First-principles data

Ge-Ti co-doped m-Hf0.5Zr0.5O2 (P21/c), 3.12 cat% Ge and 3.12 cat% Ti (stress-free, one quasi-random Hf15Zr15GeTiO64 cell) was studied in r2SCAN+rVV10 (remark: not checked against measurements), where its shortest edge of the pseudocubic cell equals 5.097 Å, its middle edge of the pseudocubic cell equals 5.168 Å and its longest edge of the pseudocubic cell equals 5.293 Å.

Hf0.5Zr0.5O2 in the tetragonal P42/nmc structure with Ba replacing 3.12% of the cations, charge-balanced by vacancies on 1.56% of the O sites (clamped to the polar phase's (111) plane at -2% biaxial strain, in its own lowest orientation, one quasi-random Zr16Hf15BaO63 cell) was studied in DFT (PBEsol) (remark: not checked against measurements; the tetragonal cell is distorted, and is tetragonal only on average), where its shortest edge of the pseudocubic cell equals 5.122 Å, its middle edge of the pseudocubic cell equals 5.128 Å and its longest edge of the pseudocubic cell equals 5.208 Å.

Ba-doped antipolar orthorhombic Pbca ZrO2 with 9.38% Ba on the cation sites and 4.69% charge-compensating O vacancies on the O sites (stress-free, one quasi-random Zr29Ba3O61 cell) was studied in DFT-LDA (remark: not checked against measurements), where its shortest edge of the pseudocubic cell equals 5.019 Å, its middle edge of the pseudocubic cell equals 5.142 Å and its longest edge of the pseudocubic cell equals 5.239 Å.

O-deficient monoclinic HfO2 (P21/c) with 4.69% of O sites vacant and uncompensated (stress-free, Hf32O61 cell) was studied in HSE06 hybrid DFT (remark: not checked against measurements), where its shortest edge of the pseudocubic cell equals 5.121 Å, its middle edge of the pseudocubic cell equals 5.172 Å and its longest edge of the pseudocubic cell equals 5.283 Å.

monoclinic (P21/c) ZrO2 with Ge on 6.25% of the cation sites (clamped to the polar phase's (111) plane at 0% biaxial strain, in its own lowest orientation, one quasi-random Zr30Ge2O64 cell) was studied in DFT (PBEsol) (remark: not checked against measurements; the monoclinic phase is strongly distorted), where its shortest edge of the pseudocubic cell equals 5.068 Å, its middle edge of the pseudocubic cell equals 5.165 Å and its longest edge of the pseudocubic cell equals 5.390 Å.

Within r2SCAN meta-GGA, tetragonal (P42/nmc) ZrO2 with Sc on 6.25% of the cation sites and compensating vacancies on 1.56% of the O sites (clamped to the polar phase's (111) plane at 0% biaxial strain, in its own lowest orientation, one quasi-random Zr30Sc2O63 cell) (remark: not checked against measurements) is found to have a shortest edge of the pseudocubic cell of 5.092 Å, a middle edge of the pseudocubic cell of 5.096 Å and a longest edge of the pseudocubic cell of 5.209 Å.

monoclinic (P21/c) HfO2 with Sr on 3.12% of the cation sites and compensating vacancies on 1.56% of the O sites (clamped to the polar phase's (111) plane at -1% biaxial strain, in its own lowest orientation, one quasi-random Hf31SrO63 cell) was studied in DFT-LDA (remark: not checked against measurements; the monoclinic phase is strongly distorted), where its shortest edge of the pseudocubic cell equals 5.007 Å, its middle edge of the pseudocubic cell equals 5.110 Å and its longest edge of the pseudocubic cell equals 5.315 Å.

Within DFT (PBEsol), carbon-doped HfO2, antipolar orthorhombic phase (Pbca), dopant concentration 3.12% of cation sites (stress-free, one quasi-random Hf31CO64 cell) (remark: not checked against measurements) is found to have a shortest edge of the pseudocubic cell of 5.001 Å, a middle edge of the pseudocubic cell of 5.051 Å and a longest edge of the pseudocubic cell of 5.216 Å.

Within r2SCAN+rVV10, m-ZrO2 (P21/c) (clamped to the polar phase's (101) plane at -1% biaxial strain, in its own lowest orientation) (remark: not checked against measurements; the monoclinic phase is strongly distorted) is found to have a shortest edge of the pseudocubic cell of 5.010 Å, a middle edge of the pseudocubic cell of 5.190 Å and a longest edge of the pseudocubic cell of 5.482 Å.

Mg-doped antipolar orthorhombic Pbca HfO2 with 3.12% Mg on the cation sites and 1.56% charge-compensating O vacancies on the O sites (clamped to the polar phase's (111) plane at 0% biaxial strain, in its own lowest orientation, one quasi-random Hf31MgO63 cell) was studied in r2SCAN+rVV10 (remark: not checked against measurements), where its shortest edge of the pseudocubic cell equals 5.002 Å, its middle edge of the pseudocubic cell equals 5.056 Å and its longest edge of the pseudocubic cell equals 5.224 Å.

Within r2SCAN+rVV10, tetragonal ZrO2 in P42/nmc with Ce on 12.5% of cation sites, dopants filling adjacent cation planes in sequence, normal to b of the polar phase (stress-free, Zr28Ce4O64 cell) is found to have a shortest edge of the pseudocubic cell of 5.128 Å, a middle edge of the pseudocubic cell of 5.131 Å and a longest edge of the pseudocubic cell of 5.232 Å.

(Al, Ta)-codoped t-ZrO2 (P42/nmc) with dopants on 12.5% and 12.5% of cation sites, respectively (stress-free, one quasi-random Zr24Al4Ta4O64 cell) was studied in r2SCAN+rVV10 (remark: not checked against measurements; the tetragonal cell is distorted, and is tetragonal only on average), where its shortest edge of the pseudocubic cell equals 5.007 Å, its middle edge of the pseudocubic cell equals 5.038 Å and its longest edge of the pseudocubic cell equals 5.252 Å.